First-principles data

compound  symmetry  method  theoretical min. direct gap [eV]
Hg3 S1 Se3 Tl2  C2  HSE06 hybrid DFT  2.12